Computed values

[GGA-PBEsol] ordered Ga0.5Al0.5N (Cm): ΔEf = -1.02 eV per atom
[PBE+D3] K6CO (P-6m2) (remark: doubtful: it includes the strain energy of another functional's geometry): ΔEf = 0.33 eV per atom